| Formula | Space group | System | Functional | Remark | Result |
|---|---|---|---|---|---|
| SnGeSi | P3m1 | neutral Si antisite on the Sn site (next to 1 Ge and 3 Si), simulation box of 24 atoms | LDA | doubtful | density of states within about 0.4 eV of the Fermi level 0.050 states/eV per atom |
| ordered Al0.25Ga0.75As | Cm | - | GFN1-xTB (tight binding) | - | volume 23.4 Å³/atom |
| H4NBr phase IV | - | (1 1 0) face, 5.6 Å thick | PBE0@PBE | - | calculated band gap 5.71 eV |
| wurtzite SiC | - | P on the Si site, 1/18 substitution | SevenNet-0 (machine-learned potential) | - | substitution energy 1.03 eV |
| ordered Sn0.25Ge0.75 | R3m | As on the Ge site (next to 1 Ge and 3 Sn), 1/21 substitution | r2SCAN | - | substitution energy 0.20 eV |
| VMoN2 | P-6m2 | (11-20) face, 5.6 Å thick | optB88-vdW | - | work function 4.34 eV |
| CrSi2 | I4/mmm | neutral Cr vacancy, 27-atom cell, Cr-rich | r2SCAN | doubtful: it includes the strain energy of another functional's geometry | defect formation energy 3.20 eV |
| Hf2ZrS5Se | P3m1 | vanadium on the Hf site (next to 3 S and 3 Se), 12.5% V substitution | LDA | - | net spin moment of the cell 1 μB; largest spin moment on one atom 1.185 μB |